Crystal, Symmetry, Case, Theory, Remark, Result
MgN6Zr4, No. 12, -, "Meep, on r2SCAN with the gap of HSE06", -, wire-grid polarizer extinction ratio at 248 nm 43.6 dB; 248 nm transmittance as a wire-grid polarizer 42 %
PbO, Ibam, -, "Meep, on r2SCAN with the gap of HSE06", -, wire-grid polarizer extinction ratio at 248 nm 44.9 dB; 248 nm transmittance as a wire-grid polarizer 41 %
CuMnS2, No. 122, -, "Meep, on r2SCAN", -, wire-grid polarizer extinction ratio at 248 nm 10.5 dB; 248 nm transmittance as a wire-grid polarizer 68 %
LiN6TaZr3, No. 206, -, "Meep, on r2SCAN with the gap of HSE06", -, wire-grid polarizer extinction ratio at 248 nm 57.2 dB; 248 nm transmittance as a wire-grid polarizer 41 %
PZT 75/25 (Pb4Zr3TiO12), No. 107, -, "Meep, on r2SCAN with the gap of HSE06", -, wire-grid polarizer extinction ratio at 248 nm 13.5 dB; 248 nm transmittance as a wire-grid polarizer 52 %
o-zirconium(IV) nitride, -, -, "Meep, on r2SCAN with the gap of HSE06", -, wire-grid polarizer extinction ratio at 248 nm 43.9 dB; 248 nm transmittance as a wire-grid polarizer 38 %
BeLi2SnTe4, No. 6, -, "Meep, on r2SCAN+rVV10", -, wire-grid polarizer extinction ratio at 248 nm 34.0 dB; 248 nm transmittance as a wire-grid polarizer 44 %
Ba2GaH2LiP2SSr, No. 25, "gap: HSE06, wavelength: 248, period: 100, width: 30, height: 150", "Meep, on r2SCAN with the gap of HSE06", -, wire-grid polarizer extinction ratio at 248 nm 44.1 dB; 248 nm transmittance as a wire-grid polarizer 42 %
Ba2Nb10O32Ta5, No. 1, -, "Meep, on r2SCAN", -, wire-grid polarizer extinction ratio at 248 nm 40.3 dB; 248 nm transmittance as a wire-grid polarizer 39 %
Al2Bi5O12, No. 12, -, "Meep, on r2SCAN", -, wire-grid polarizer extinction ratio at 248 nm 18.0 dB; 248 nm transmittance as a wire-grid polarizer 56 %
Bi3Co3O11, No. 201, "gap: HSE06, wavelength: 248, period: 100, width: 30, height: 150", "Meep, on r2SCAN", -, wire-grid polarizer extinction ratio at 248 nm 27.4 dB; 248 nm transmittance as a wire-grid polarizer 45 %
HfNb2ON4, Cmc21, -, "Meep, on r2SCAN with the gap of HSE06", -, wire-grid polarizer extinction ratio at 248 nm 51.0 dB; 248 nm transmittance as a wire-grid polarizer 41 %
BiLa3Te2, No. 164, "gap: HSE06, wavelength: 248, period: 100, width: 30, height: 150", "Meep, on r2SCAN", -, wire-grid polarizer extinction ratio at 248 nm 35.3 dB; 248 nm transmittance as a wire-grid polarizer 44 %
LaNiC2, Amm2, -, "Meep, on r2SCAN", -, wire-grid polarizer extinction ratio at 248 nm 24.6 dB; 248 nm transmittance as a wire-grid polarizer 46 %
K2MgTe2, No. 72, -, "Meep, on r2SCAN+rVV10 with the gap of HSE06", -, wire-grid polarizer extinction ratio at 248 nm 41.2 dB; 248 nm transmittance as a wire-grid polarizer 36 %
columbite-type zinc metavanadate, -, "gap: HSE06, wavelength: 248, period: 100, width: 30, height: 150", an index that was given by hand, with an index that was given by hand, wire-grid polarizer extinction ratio at 248 nm 62.9 dB; 248 nm transmittance as a wire-grid polarizer 41 %; film n at 248 nm 2.78; film k at 248 nm 1.62